DFT results

formula & system & functional & remark & result \\
\hline
ferroelectric orthorhombic HfO$_2$ & La–Mg complex (La$_{Hf}$–Mg$_{Hf}$), charge 0, spin 1/2, about C1 symmetry, nucleus: La with 8 O at 2.19 to 2.99 Å, part of the defect, 4.04 Å from the atom with the most spin & HSE06 & the electron may be partly the host's own & Voronoi spin population of the atom 0.000 electrons \\
alpha-quartz SiO$_2$ & Zr–H complex (Zr$_{Si}$–H$_{i}$), overall spin moment 0 μB when the defect charge is +1, 1 μB when it is 0 & DD-r2SCAN & one charge is never the lowest (negative U); such values missed their lab check & structural relaxation energy of the q = +1 state from the atomic positions of the q = 0 state 1.36 eV; Huang–Rhys factor for lattice relaxation after the charge-state change 0 → +1, evaluated in charge state +1 49; ħω_eff, charge state q = +1, along the +1/0 configuration coordinate 22 meV; structural relaxation energy of the q = 0 state from the atomic positions of the q = +1 state 1.49 eV; Huang–Rhys factor for lattice relaxation after the charge-state change +1 → 0, evaluated in charge state 0 48; ħω_eff, charge state q = 0, along the +1/0 configuration coordinate 25 meV \\
protonolysis reaction ScCl$_3$(g) + CH$_3$SH(g) → Sc(CH$_3$S)Cl$_2$(g) + HCl(g) & - & collision-limit rate theory on ωB97M-V//ωB97X-D3(BJ) & this method missed its lab check on rates; no saddle was found, and the real rate may be far lower & upper-bound log₁₀[k$_∞$(100 °C)/(cm³ molec⁻¹ s⁻¹)] -20.1; upper-bound log₁₀[k$_∞$(200 °C)/(cm³ molec⁻¹ s⁻¹)] -17.9; upper-bound log₁₀[k$_∞$(300 °C)/(cm³ molec⁻¹ s⁻¹)] -16.5; upper-bound log₁₀[k$_∞$(400 °C)/(cm³ molec⁻¹ s⁻¹)] -15.5 \\
In-Ga-Zn oxide (amorphous, 5:1:6 metal atomic ratio) & Zn atom (bonded to 4 O; 3.98 Å from the defect) at interstitial H (charge -1; as a hydroxyl; nearest metals Zn at 2.4 Å, Zn at 2.4 Å, Zn at 2.4 Å, Ga at 2.6 Å and In at 2.7 Å) & r²SCAN & such values missed their lab check; a learned potential made the glass; it may ionize in a larger cell; metals trap two of the electrons, and in HSE06 such forms are almost never as stable as charge +1; includes a lasting rearrangement of the glass & ⁶⁷Zn quadrupolar coupling constant C_Q -17.4 MHz; asymmetry parameter η of the electric field gradient tensor 0.67 \\